Task: estimate the VASP (PBE-D3) result for cancrinite-type AlPO₄ at 8 bar and 365 K (binary Cl₂/N₂, feed y_Cl₂ = 5%, p_des = 0.02 bar).
Answer: working capacity 0.527 mmol/g

Q: What does VASP (rev-vdW-DF2) give for cancrinite-type GaPO₄ at 8 bar and 333 K (binary CF₄/N₂, feed y_CF₄ = 10%, p_des = 0.02 bar)?
A: The working capacity is 0.441 mmol/g.

Task: estimate the VASP (rev-vdW-DF2) result for SiO₂ zeolite TON at 313 K and 5.5 bar (binary CF₄/N₂, feed y_CF₄ = 10%, p_des = 0.02 bar).
Answer: working capacity 0.340 mmol/g

Q: What does VASP (rev-vdW-DF2) give for ATS-structured GeO₂ at a temperature of 305 K and a pressure of 8 bar (binary CF₄/N₂, feed y_CF₄ = 10%, p_des = 0.02 bar)?
A: The working capacity is 0.399 mmol/g and the share released is 84.8 %.